Compound; Space group; Case; Functional; Remark; Result
tetragonal Fe1 Ni2 V1; #123; biaxial ε∥ = -0.5%, (001) plane; BEEF-vdW; doubtful; "mean density of states in a window of roughly ±0.2 eV centred on EF 0.827 states/eV per atom; avg. Fermi velocity vF 1.954 10⁵ m/s; spin polarization around the Fermi energy -91.63 %; largest on-site spin moment 1.866 μ_B; energy relative to the unstrained structure 0.460 meV per atom; avg. in-plane stress (+ = tension) -1.303 GPa"
rhombohedral Ag3 As2 Na3; #166; -; Hartree-Fock; -; median optical excitation energy 8.295 eV
orthorhombic Ag3 Cu4 Ni1; #25; -; EAM (force field); -; lowest zone-centre optic mode frequency (negative when imaginary) 85.71 1/cm
monoclinic Cr1 Mo3 V8; #12; biaxial ε∥ = +0.5%, (100) plane; DFT-r2SCAN; -; "mean density of states in a window of roughly ±0.4 eV centred on EF 1.142 states/eV per atom; energy relative to the unstrained structure 0.798 meV per atom; avg. in-plane stress (+ = tension) 1.584 GPa"
tetragonal Co2 Fe1 Pd1; #129; -; DFT (LDA); -; volume per atom 11.4 Å³ per atom
trigonal Mo1 S3 Se1 V1; #156; -; HSE06+D3(BJ); -; calculated E_gap 0.00 eV
monoclinic Nb1 Pt1 Se1 Sn2 Te7; #6; -; DFT-PBEsol; -; volume per atom 27.9 Å³ per atom
tetragonal Co1 Fe1 Ga1; #107; -; DFT-HSE06; -; net magnetization 1.49 μB per atom
trigonal Nb2 O9 Pb3 Ti1; #164; -; DFT-PBEsol; -; volume per atom 12.8 Å³ per atom
tetragonal Cu2 Pt1 Sc1; #123; -; r²SCAN+SOC; -; calculated E_gap 0.00 eV
tetragonal Cu3 Ti2; #129; biaxial ε∥ = +2.4%, (001) plane; r²SCAN+D3(BJ); -; "mean density of states in a window of roughly ±0.2 eV centred on EF 0.339 states/eV per atom; spin polarization around the Fermi energy -6.26 %; largest on-site spin moment 0.315 μ_B; energy relative to the unstrained structure 11.33 meV per atom; avg. in-plane stress (+ = tension) 5.662 GPa"
triclinic Au1 Br2 I3 Tl2; #2; -; DFT-PBEsol; -; volume per atom 35.1 Å³ per atom
tetragonal ordered BeGe₀.₅Si₀.₅As₂; #82; -; DFT-r2SCAN; -; E_f -0.27 eV per atom
MnFe8Ru3Pd4; P4mm; -; MACE-MPA-0 (machine-learned potential); -; "single-crystal elastic constant C44 109.3 GPa; VRH Poisson's ratio 0.280; polycrystalline longitudinal sound velocity 5.152 km/s; transverse wave speed cT in a polycrystalline solid 2.849 km/s; Debye temperature (elastic) 399.0 K"
monoclinic C3 Nb2 Ta2 Ti2; #12; -; SevenNet-0 (machine-learned potential); -; volume per atom 13.9 Å³ per atom
Ta2V2Si4As3P; I4mm; -; DFT (LDA); -; mean density of states in a window of roughly ±0.4 eV centred on EF 0.296 states/eV per atom
rhombohedral Cs2 O8 S2 Sr1; #166; -; DFT-HSE06; -; volume per atom 17.1 Å³ per atom
NiCu9; Cm; -; MACE-MPA-0 (machine-learned potential); without LO-TO splitting; highest phonon wavenumber at q = 0 (without LO–TO splitting) 243 1/cm
monoclinic ordered Mg₀.₅Cd₀.₂₅Zn₀.₂₅O; #6; +1.6% uniaxial strain parallel to [100]; PBEsol+D3; -; volume per atom 12.9 Å³ per atom
tetragonal As1 Ge1 Te2 Zr2; #115; -; rSCAN; doubtful: it includes the strain energy of another functional's geometry; E_f -0.92 eV per atom
RbCuF6; R-3; -; r²SCAN0; -; calculated E_gap 3.72 eV
orthorhombic Ca2 Mn1 O3; #71; +3.6% uniaxial strain parallel to [010]; DFT (LDA); doubtful; direction-averaged hole mass mh (harmonic mean) 5.572 mₑ
trigonal ordered Pb₂ZnSe₂.₅Te₀.₅; #156; -; DFT-HSE06; -; calculated E_gap 0.95 eV
Mn3CoNi4; I4/mmm; on the lattice of Mn3PtNi4; DFT-PBEsol; -; "mean density of states in a window of roughly ±0.2 eV centred on EF 1.451 states/eV per atom; spin polarization around the Fermi energy 27.85 %; largest on-site spin moment 2.813 μ_B"
Cu3TaS3Te; R3m; +2% uniaxial strain along [1-100]; SCAN+rVV10; -; CBM effective mass 1.11 mₑ
hexagonal Ga1 V1 Zn1; #194; -; r²SCAN+D3(BJ); -; E_f -0.12 eV per atom
C6I6; P21/c; -1.5% biaxial strain in the (001) plane; HSE06+D3; -; "calculated smallest direct gap 2.171 eV; direction-averaged hole mass mh (harmonic mean) 1.620 mₑ"
tetragonal Ca2 O4 Zr1; #139; -; OFR2; doubtful; CBM effective mass 0.54 mₑ
orthorhombic Al1 Ca1 Co2 Y1; #44; -; DFT-HSE06; doubtful: it relaxed to a cell whose proportions differ from the given one's by over 8%; volume per atom 18.5 Å³ per atom
tetragonal Ba1 F1 Ge1 Sc1; #129; fixed BaScSiF cell; B1WC; -; calculated smallest direct gap 1.615 eV
C2H10N2O5; P21212; at 8 GPa; r²SCAN+D3(BJ); without LO-TO splitting; highest phonon wavenumber at q = 0 (without LO–TO splitting) 3329 1/cm
tetragonal ordered ZnS₀.₅Se₀.₅; #141; -; TM; doubtful: it includes the strain energy of another functional's geometry; E_f -0.47 eV per atom